Calculations on a Cu interstitial next to Sc incorporated on the Hf sublattice in monoclinic hafnium dioxide in P2<sub>1</sub>/c, #14 (most stable geometry for each charge state) with HSE (remark: the supercell may bias an open shell's anisotropy; not checked against measurements) yield a slope of the formation energy with tensile biaxial strain in the (001) plane (charge +1, Fermi level at the valence band top) of -106 meV/% and a slope of the formation energy with tensile strain under uniaxial stress along [100] (charge +1, Fermi level at the valence band top) of -53 meV/%. With r²SCAN, we obtain for BP (F-43m) with 6.25% of the B atoms replaced by C (2.7×10²¹ cm⁻³) (neutral dopants in a periodic supercell, undoped r2SCAN lattice parameters, without SOC) (remark: not checked against measurements) a shift of the valence band edge on doping (aligned at the host's cores) of -0.146 eV, a spectral weight kept by the valence band edge of 97 %, a share of the valence band edge on C of 2.3 %, a shift of the conduction band edge on doping (aligned at the host's cores) of -0.216 eV, a spectral weight kept by the conduction band edge of 90 % and a share of the conduction band edge on C of 6.5 %. With r²SCAN, we obtain for diffusion of the pair of substitutional Ru and a vacancy on Ti sites along the (011) twin boundary in C54 TiSi2 (axes ordered a < b < c) (remark: not checked against measurements) a migration barrier (along [01-1]) of 4.12 eV. With r²SCAN, we obtain for Zn incorporated on the Ti sublattice in anatase (titania) (μ<sub>tot</sub>(q = +2) = 2 μB, μ<sub>tot</sub>(q = +1) = 1 μB) (remark: the same atoms are lower as another defect; one charge would lose its carrier to a band; such values missed their lab check) an effective phonon energy (charge +2, along the +2/+1 configuration coordinate) of 30 meV, a relaxation energy (charge +1, from the geometry of charge +2) of 1.00 eV, a Huang Rhys factor (charge +1, from the geometry of charge +2) of 20, an effective phonon energy (charge +1, along the +2/+1 configuration coordinate) of 44 meV and an emission width at 0 K (electron capture at charge +2) of 0.61 eV. With rev-vdW-DF2, we obtain for an adatom of Sb on free-standing monolayer 1T-ZrS2 (remark: not checked against measurements) a binding energy of the free neutral atom to the sheet (positive if bound) of 1.14 eV. Calculations on a Zn atom (with a share of the trapped electrons; neighbours O at 1.89, 2.05 and 2.07 Å; nearest metal In at 2.46 Å; 3.06 Å from the defect) at an O vacancy holding one H (charge -1; as H on metal; the missing O was bonded to 3 Zn; nearest metals Zn at 1.7 Å, Zn at 1.7 Å, Zn at 2.8 Å, Zn at 3.1 Å and In at 3.1 Å) in amorphous In-Zn mixed oxide with a molar In-to-Zn ratio of 1:2 with r²SCAN (remark: such values missed their lab check; a learned potential made the glass; it may ionize in a larger cell; metals trap two of the electrons, and in HSE06 such forms are almost never as stable as charge +1; includes a lasting rearrangement of the glass) yield a quadrupole coupling C_Q of ⁶⁷Zn of -24.4 MHz and a field-gradient asymmetry η of 0.62. With HSE06-D3(BJ)//r2SCAN+rVV10, we obtain for the etch step (*Ge)SiBr3 + HCl(g) → *GeH + SiBr3Cl(g) (HCl breaking the last Si-Ge back bond) on H-Ge(111) surface with each top Ge atom singly terminated (cell area 1.25 nm²) (remark: its k-points omit Γ, so the gap may be too wide) a lowest unoccupied level of the slab (after the step, with any gaseous product gone, relative to vacuum) of -3.05 eV. Calculations on one impact of a neutral 50 eV Ar atom on rearranged configuration of F- and NH-bearing amorphous Si<sub>3</sub>N<sub>4</sub> (θ<sub>i</sub> = 0°, aim point 0.1 Å off the centre of the largest gap between the top atoms, impact parameters 0.24 Å to H (1.7 Å below the top) and 0.37 Å to N (2.5 Å below the top), T = 0 K, at the instant of maximum force on the projectile) with PBEsol on r2SCAN geometries (remark: not checked against measurements; one trajectory, not a mean; a learned potential made the glass) yield a potential energy (relative to the slab at rest and the projectile far away) of 11.70 eV.